Calculated properties

BiBaLi (P6$_{3}$/mmc) by PET-MAD-S 1.6 (machine-learned potential) -> E$_{f}$ -1.0 eV atom⁻¹
SrPd3PtAg (R3m) by r2SCAN+SOC -> DOS within ~0.4 eV of E$_{F}$ 0.577 states/eV per atom, ΔE$_{mix}$ vs. F-43m SrPd$_{4}$Ag and F-43m SrPt$_{4}$Ag -1.201 meV/atom
WPt2 (I4/mmm) by r²SCAN (remark: doubtful: the average over energy may be far from the value at the Fermi level itself, and can even change the other way) -> DOS within ~0.2 eV of E$_{F}$ 0.495 states/eV per atom
TlRb$_{2}$NaF$_{6}$ (R-3) by LDA (remark: doubtful: it includes the strain energy of another functional's geometry) -> E$_{f}$ -2.6 eV atom⁻¹